Task: estimate the DFT (PBE) result for AgIn(100) surface (C2/m, no. 12) (slab thickness = 14.4 Å).
Answer: work function 4.00 eV

Task: estimate the DFT (LDA) result for a two-dimensional crystal of SO₆I₂ (C2/c, no. 15) (2 monolayers).
Answer: electron affinity 5.42 eV

Task: estimate the PBE+D3(BJ) result for a sheet of WMoTe4 (C2/m) (3 layers).
Answer: cleavage energy 0.64 J/m²

Q: What does r2SCAN+D4 give for a substitutional carbon impurity at the nitrogen site (C_{N}) (site 1 of 3) in BaSi₆N₈ (Imm2, no. 44) (doped with 12.5% carbon)?
A: The net spin moment of the cell is 1 μB and the largest spin moment on one atom is 0.338 μB.